Computed values

We ran r2SCAN on MgCdGa2Al2O8 [Imm2, #44] (-2% uniaxial deformation along [100]) and found that its V/N is 10.4 Å3/atom.
When MgZnSe2 [Cm, #8] is calculated with PBE+D4, the V/N is 24.8 Å3/atom.
When AgCuIn2 [Pmm2, #25] (external pressure of 8 GPa) is calculated with MACE-MPA-0 (machine-learned potential), the V/N is 18.2 Å3/atom.
We ran PBE on In2AlPSb2 [Cm, #8] (+1.6% isotropic strain within the (001) plane) and found that its V/N is 31.0 Å3/atom.
When WMo3Se8 [Pmm2, #25] (+0.75% uniaxial deformation along [100]) is calculated with rev-vdW-DF2, the V/N is 20.6 Å3/atom.
We ran PBE on Co2WMoO8 [P2, #3] (-3.6% uniaxial deformation along [100]) and found that its V/N is 10.8 Å3/atom.
We ran PBE+D3(BJ) on BiNbC2 [P6_3mc, #186] and found that its V/N is 18.3 Å3/atom.
When Ga4Se3S [P3m1, #156] (-3% isotropic strain within the (0001) plane) is calculated with rev-vdW-DF2, the V/N is 23.1 Å3/atom.